Q: What does a mean-field microkinetic model on rev-vdW-DF2 (worse than guessing on published processes) give for thermal ALD of PtSi on Si-terminated PtSi(011) (axes b < a < c) from Pt(PF3)4, then SiCl4, then H2 (doses: 10 Pa for 2 s then 100 Pa for 10 s then 100 Pa for 10 s, with 5 s purges) (remark: this model missed its lab check; growth from the precursor alone may be false; saturation is unsure, as dense layers rebuild the surface; no growth of PtSi, with solid Pt5P2 favoured; that may be false, as this functional puts deposition too far uphill; not yet steady)?
A: The net Pt gain per ALD cycle at a substrate temperature of 200 °C is 0.00 atoms/nm² and the net Si gain per ALD cycle at a substrate temperature of 200 °C is 0.00 atoms/nm².